Simulation summary

Ag2InZr (Fm-3m, cubic); DFT (r2SCAN); density of states at the Fermi energy 0.36 per eV per atom
As3La8STe4 (R-3m, rhombohedral); r2SCAN+rVV10; density of states at the Fermi energy 0.40 per eV per atom
Pd15Cu4Au (P4/mmm); DFT (r2SCAN); density of states at the Fermi energy 1.09 per eV per atom
Cu3P (P63cm, hexagonal); DFT (r2SCAN); density of states at the Fermi energy 0.075 per eV per atom
La6NS2Se3 (C2/m, monoclinic); r2SCAN+rVV10; density of states at the Fermi energy 0.41 per eV per atom
ErNiGa (Pnma); DFT (r2SCAN); density of states at the Fermi energy 0.55 per eV per atom
Ba3CaTe8Y3 (R-3m, rhombohedral); r2SCAN+rVV10; density of states at the Fermi energy 0.23 per eV per atom
Ni2SbZr (P63/mmc, hexagonal); DFT (r2SCAN); density of states at the Fermi energy 0.71 per eV per atom